Simulation summary

At the optB86b-vdW on r²SCAN geometries level, Ag migration by the vacancy mechanism in Ni2Al3 [P-3m1] (on Al's site, paired with a vacancy of Al) (remark: not checked against measurements; the host rearranges differently round the pair and the lone vacancy; in the lowest pair an atom of Ni has filled the Al vacancy and left its own site empty) shows an impurity–vacancy binding energy (positive if attractive) of 0.24 eV. At the DFT (r2SCAN) level, V_O with added H near the a-HfO2/a-InGaZn4O7 interface (0.6 Å into the a-InGaZn4O7 from interface 1) (remark: one site in one model; the defect moves or rebonds away from this site; a lower state of another sort isn't counted; a lower structure may be missing; the passivant doesn't stay bonded at the defect; a nearby site is lower; includes a wider rearrangement of the stack; its depth differs with its charge; not checked against measurements) shows an E_reaction (passivation, H2 reservoir) at E_F = E_midgap of amorphous InGaZn4O7, negative for exothermic of -2.10 eV. According to DFT (r2SCAN), a Zn atom (bonded to 5 O; 2.77 Å from the defect) at interstitial H (charge +1; as a hydroxyl; nearest metals Zn at 2.3 Å, Zn at 2.5 Å, Ga at 2.6 Å, Zn at 2.8 Å and Zn at 2.9 Å) in gallium zinc oxide (amorphous, 1 Ga per 2 Zn) (remark: such values missed their lab check; a learned potential made the glass) has a ⁶⁷Zn quadrupole coupling C_Q (eQV_zz/h) of -24.3 MHz and an asymmetry parameter η of the electric field gradient tensor of 0.18. According to binary-encounter-Bethe (BEB) theory on G0W0 levels//ωB97X-D3(BJ), gaseous InCl2(hfac) (name: dichloro(hexafluoroacetylacetonato)indium) (remark: not checked against measurements) has a 12 eV total electron ionisation (EI) cross-section of 0.128 Å², a 15 eV total electron ionisation (EI) cross-section of 1.93 Å², a 20 eV total electron ionisation (EI) cross-section of 6.25 Å², a 30 eV total electron ionisation (EI) cross-section of 14.4 Å², a 50 eV total electron ionisation (EI) cross-section of 23.1 Å² and a 70 eV total electron ionisation (EI) cross-section of 26.2 Å². According to r²SCAN on r²SCAN+rVV10 geometries, a vacuum-separated HfO2 (101) slab containing 8 cation planes and constructed from the nonpolar orthorhombic structure (space group Pbcn) (bare slab, Miller indices for a 4.9 × 5.7 × 5.2 Å cell) (remark: not checked against measurements; it may have no barrier to the lower form; only metastable) has a surface energy σ (mean of both faces) of 1.73 J m-2, an E_rel (reference: bulk monoclinic P21/c) of 642.7 meV per cation and an abs(E_vac(top face) − E_vac(bottom face)) of 0.00 eV. At the r²SCAN+rVV10 level, monoclinic ZrO2 (P21/c) alloyed with Mg and Nb at 6.25% and 12.5% of the metal sites, respectively (zero external stress, random alloy modelled by one Zr26Nb4Mg2O64 SQS) (remark: not checked against measurements) shows an energy relative to the polar o-phase (Pca2_1) of -45.9 meV per formula unit. At the DFT (r2SCAN) level, a La dopant on a Hf site next to a missing O atom in ordered Hf0.5Zr0.5O2 [Pc, no. 7] (polar orthorhombic phase, Hf and Zr in alternate (001) planes, charge -3, on the O site with 2 Hf at 2.04 to 2.13 Å and 1 Zr at 2.17 Å, atom: O with 2 Zr at 2.09 to 2.24 Å, 1 Hf at 2.14 Å and 1 La at 2.52 Å, 2.5 Å from the defect) (remark: the vacancy's electrons may be shared out unevenly) shows a net Bader charge on O in the ground state of -1.35 e and a Δq_Bader(O) relative to the pristine bulk of -0.01 e. According to LAK on r²SCAN geometries, an In atom (bonded to 6 O; to 5 O without the defect; 2.88 Å from the defect) at interstitial H (charge -1; as a hydroxyl; nearest metals Zn at 2.4 Å, In at 2.6 Å, In at 2.6 Å, In at 2.7 Å and In at 2.9 Å) in amorphous In-Zn oxide (In:Zn = 5:1) (remark: such values missed their lab check, which had only other elements; a learned potential made the glass; metals trap two of the electrons, and in HSE06 such forms are almost never as stable as charge +1; includes a lasting rearrangement of the glass) has a ¹¹⁵In nuclear quadrupole coupling constant (C_Q) of 153 MHz. According to r²SCAN + T-matrix and Boltzmann transport, a Cr dopant on a Zn site in ZnInGaO4 (indium gallium zinc oxide) [R3m, no. 160] (ordered structure, charge state +2, 2 unpaired electrons, free-carrier scattering neglected, defect concentration 1 × 10²⁰ cm⁻³) (remark: this method missed its lab check on dopants that give free carriers; the defect's scattering is probably a little low; leaves out scattering by the defect's spin or reorientation; the real, disordered material conducts heat much less well) has a c-axis lattice thermal conductivity κ_L at 300 K of 15.2 W/mK. According to PBE0-D3(BJ)//ωB97X-D3(BJ), the gas-phase reaction Mo(MeCp)(CO)(NO) + Si(OH)3(Si(OH)3) → Mo(Si(OH)3)2(MeCp)(CO)(NO) (second reactant: a molecular model of an oxygen vacancy, which is an Si-Si bond; surface modeled: silica) (remark: not checked against measurements) has a heat of reaction ΔH at 298 K of -206.6 kJ mol⁻¹. At the HSE06 ΔSCF on r²SCAN+rVV10 geometries level, a surface O atom (bonded to Ti, and to Ti of the adsorbate; 0.3 Å above the adsorbate-free surface's top heavy atom) beside the adsorbed product of the step O-Ti(OEt)3* + H2O → O-Ti(OH)(OEt)2* + EtOH (earlier: Ti(OEt)4 monomer binds at O-H and loses OEt as EtOH) on hydroxylated (001) surface of anatase TiO2 with 4.7 terminal OH groups per nm² (0.78 nm⁻² coverage) (remark: its lab check passed, but had no case like this; the real surface's full reconstruction is left out; the product may have lower forms) shows an O 1s binding energy (referenced to the vacuum level of the adsorbate-free surface, calibrated to one measured line) of 535.39 eV and an O 1s binding energy shift relative to the substrate peak of -0.36 eV. At the r²SCAN+rVV10 level, Co(CO)3(NO) on the fully Si–H terminated Si(111) surface (intact molecule, surface coverage 0.87 nm^-2) shows an E_def(surface) of 0.00 eV, a molecular deformation energy on adsorption of 0.00 eV, an interaction energy of the deformed adsorbate and surface of -0.28 eV and a nonlocal vdW term of the adsorption energy of -0.23 eV. According to DD-RSH-CAM, Mo at an interstitial site in rhombohedral barium titanium oxide (remark: the guest may have taken a host atom's site) has a minimum Mo–O interatomic distance in charge state +6 of 1.78 angstrom, a minimum Mo–O interatomic distance in charge state +5 of 1.78 angstrom, a minimum Mo–O interatomic distance in charge state +4 of 1.81 angstrom and a minimum Mo–O interatomic distance in charge state +3 of 1.89 angstrom. At the hybrid DFT (HSE06) level, a native O interstitial in periclase (magnesia) (M_tot = 0 μ_B at q = 0, M_tot = 1 μ_B at q = -1) (remark: one charge is never the lowest (negative U)) shows a (0/−) level relative to the valence band maximum of 5.20 eV and a (0/−) level's depth below the conduction band minimum of 1.34 eV. According to DFT (r2SCAN), an In atom (bonded to 5 O; 2.93 Å from the defect) at an O vacancy holding two H (charge 0; as two H on metals; the missing O was bonded to 2 In and 1 Zn; nearest metals Zn at 2.0 Å, In at 2.1 Å, Zn at 2.9 Å, In at 3.1 Å and Zn at 3.4 Å) in amorphous In-Ga-Zn-O (In:Ga:Zn = 2:1:2) (remark: such values missed their lab check, which had only other elements; a learned potential made the glass; includes a lasting rearrangement of the glass) has a ¹¹⁵In nuclear quadrupole coupling constant (C_Q) of -66 MHz and an asymmetry parameter η of the electric field gradient tensor of 0.56. According to DFT (r2SCAN), a Ga atom (bonded to 4 O; 3.35 Å from the defect) at an O vacancy (charge 0; the missing O was bonded to 2 In and 1 Ga; nearest metals Ga at 1.5 Å, In at 1.7 Å, In at 2.2 Å, Ga at 3.3 Å and Ga at 3.5 Å) in amorphous In-Ga-Zn-O (In:Ga:Zn = 1:1:2) (remark: such values missed their lab check; a learned potential made the glass) has a ⁷¹Ga quadrupolar coupling constant C_Q of 24.0 MHz and an asymmetry parameter η of the electric field gradient tensor of 0.23. At the HISS level, an O vacancy near the interface of a SiO2 layer on the polar faces of GaN (1.1 Å into the amorphous SiO2 from interface 2, the N face, (000-1), of GaN against SiO2, total charge 0, reaction: Si-Si + a free H atom → Si• + H-Si, or a bridge of H) (remark: one path at one site in one model; not checked against measurements) shows a forward reaction barrier of 0.95 eV, a reverse barrier of 2.05 eV and a reaction energy, ΔE of -1.10 eV. At the r²SCAN-D4//ωB97X-D3(BJ) level, the metathesis reaction RuH(O)F3 + SiH4 → RuH2(O)F2 + SiH3F in the gas phase (remark: not checked against measurements; a species has a lower, rearranged form) shows a heat of reaction ΔH at 298 K of -137.2 kJ mol⁻¹. According to rev-vdW-DF2, the band of the O-H stretch of weakly hydrogen-bonded OH bonded to Si (one mode per cell) at the reacting site before the step O-HfBr3* + H2S → O-HfBr2(SH)* + HBr (earlier: HfBr4 binds at O-H and loses Br as HBr) on α-cristobalite SiO2(101) with 4.9 single silanols per nm² (1.6 nm² cell) has an average length of the stretching bonds of 0.981 angstrom. According to r²SCAN-D4//ωB97X-D3(BJ), the gas-phase reaction Ru(acac)2(CO) + cyclo[NHSiH2NHSiH2] → RuH(cyclo[NSiH2NHSiH2])(acac)2(CO) (second reactant: a molecular model of a silazane ring of two Si; surface modeled: silicon nitride; acac: acetylacetonate) (remark: not checked against measurements; a structure keeps a stray imaginary mode) has an enthalpic barrier at 298 K from infinitely separated reactants along the singlet reaction path of 154.0 kJ mol⁻¹. At the r²SCAN+rVV10 level, tetragonal (P42/nmc) HfO2 with Ca on 3.12% of the cation sites and Mo on 3.12% of the cation sites (stress-free, one quasi-random Hf30CaMoO64 cell) shows an effective coordination number around Ca of 7.7, a mean bond distance of Ca to its bonded neighbours of 2.344 angstrom, an effective coordination number around Hf of 6.5, a mean bond distance of Hf to its bonded neighbours of 2.132 angstrom, an effective coordination number around Mo of 4.0 and a mean bond distance of Mo to its bonded neighbours of 1.795 angstrom. According to ωB97M-V//ωB97X-D3(BJ), the gas-phase oxygen atom transfer reaction Ir(CH2CHCH2)(CO)3 + N2O → IrO(CH2CHCH2)(CO)3 + N2 has an Eckart tunneling correction factor for the highest transition state at 100 °C of 1.5, an Eckart tunneling correction factor for the highest transition state at 200 °C of 1.3, an Eckart tunneling correction factor for the highest transition state at 300 °C of 1.2 and an Eckart tunneling correction factor for the highest transition state at 400 °C of 1.1. According to DFT (r2SCAN), vacancy-mediated Os diffusion in Ir (iridium) [Fm-3m, no. 225] (replacing iridium, with an iridium-site vacancy as its partner) has a QTAIM charge of Os in the ground-state configuration of 0.34 e, a μ(Os) in the lowest-energy state of 0 μ_B, a relaxation volume Ω_rel of the lowest-energy state of -5.5 Å^3 and a d_min(Os-Ir) in the lowest-energy configuration of 2.68 angstrom. According to HSE06 on r²SCAN geometries, an O atom (bonded to 2 In and 2 Zn; 2.84 Å from the defect) at interstitial H (charge +1; as a hydroxyl; nearest metals Zn at 2.4 Å, In at 2.5 Å, In at 2.6 Å, In at 2.7 Å and In at 3.0 Å) in amorphous In-Ga-Zn-O (In:Ga:Zn = 5:1:6) (remark: such values missed their lab check; a learned potential made the glass; the structure isn't a minimum in HSE06) has a ¹⁷O NMR quadrupolar coupling parameter C_Q of 1.68 MHz. At the r²SCAN+rVV10//rev-vdW-DF2 level, the reaction Mo(C6H6)2* → Mo(cyclo[CCHCHCHCHCH])(C6H6)* + H* on Mo(321) precovered with 10.8 H per nm² (1.67 nm² cell) (remark: the same calculation in rev-vdW-DF2 missed its lab check on clean surfaces' barriers) shows a transition-state energy relative to the gas-phase reactant of -3.14 eV. According to harmonic transition-state theory on rev-vdW-DF2, the reaction Ti(CH3CH(CH3)O)* + H* → Ti* + CH3CH(CH3)OH* on Si/Ti-terminated Ti5Si3(0001) (remark: this method missed its lab check on barriers; the program warned about an electronic state; the saddle is only one stage's, and another may be higher; DFT didn't follow the whole path) has a log₁₀(k_1/s⁻¹), forward step, per site with θ = 1 for each adsorbed reactant, T = 200 °C of -13.9, a log₁₀(k_1/s⁻¹), forward step, per site with θ = 1 for each adsorbed reactant, T = 300 °C of -8.9, a log₁₀(k_1/s⁻¹), forward step, per site with θ = 1 for each adsorbed reactant, T = 400 °C of -5.4 and a common logarithm of the rate constant of the back reaction in s⁻¹ per site, at 300 °C and unit coverages of 13.1. According to HISS, an O vacancy with added H and OH near the interface of SiO2 on Si(001) (model 3) (depth in Si = 0.3 Å, relative to interface 1) (remark: one site in one model; a lower structure may be missing; not checked against measurements) has a ΔE of passivation with H2 and O2 molecular references at E_F = E_midgap(Si), negative = exothermic of -4.12 eV and a passivation reaction energy (negative if exothermic) from H2O (Fermi level at mid-gap of Si) of -1.36 eV. According to DFT (r2SCAN), a Ga atom (neighbours O at 1.82, 1.84, 1.85 and 1.86 Å; nearest metal Ga at 2.80 Å; 2.42 Å from the defect) at interstitial H (charge +1; as a hydroxyl; nearest metals Ga at 2.4 Å, Zn at 2.6 Å, Ga at 2.7 Å, Zn at 2.9 Å and Ga at 3.1 Å) in gallium zinc oxide (amorphous, 1 Ga per 1 Zn) (remark: such values missed their lab check; a learned potential made the glass) has a ⁷¹Ga quadrupolar coupling constant C_Q of -9.5 MHz and an asymmetry parameter η of the electric field gradient tensor of 0.48. According to BEEF-vdW on rev-vdW-DF2 geometries, an ordered monolayer of the amine C12H27N (R-NH2 → RNH2*, R = dodecyl) on bare Al(111) (4.84 molecules per nm², 1 per cell) (remark: this kind of calculation missed its lab check; such changes were mostly too negative; a thicker slab binds a little more weakly; its size may be too small, as electrons can leak through the layer) has a work-function modification Δϕ due to the coating of -2.42 eV. At the DFT (r2SCAN) level, interstitial Sb (Sb_i) diffusion in Ta2N (ditantalum nitride) [P-31m, no. 162] shows a QTAIM charge of Sb in the ground-state configuration of -0.96 e, a μ(Sb) in the lowest-energy state of 0 μ_B, a relaxation volume Ω_rel of the lowest-energy state of 27.8 Å^3, a d_min(Sb-Ta) in the lowest-energy configuration of 2.50 angstrom and a d_min(Sb-N) in the lowest-energy configuration of 3.17 angstrom. According to rev-vdW-DF2, substitutional Sc at the Ti site 4.2 Å below the Al-terminated γ-TiAl(110) surface (Miller indices in the 4-atom cell setting) has a height of Sc relative to the top atomic plane of the clean surface of -4.11 angstrom, a Sc offset from the lattice site of 0.04 angstrom, a Sc–Ti nearest-neighbour distance of 2.85 angstrom, a Sc–Al nearest-neighbour distance of 2.88 angstrom, a Bader charge on Sc of 1.04 e and a maximum displacement of the host atoms of 0.11 angstrom. At the ωB97X-D3(BJ) level, the gas-phase protolytic ligand exchange SiF(CH3)2(N(CH3)2) + HF → SiF2(CH3)(N(CH3)2) + CH4 shows a S(TS) − S(separated reactants) at 298 K and 1 bar on the singlet spin surface of -151.8 J/(mol K) and a vibrational zero-point component of Δ‡H on the singlet PES referenced to the separated reactants of 1.6 kJ mol⁻¹.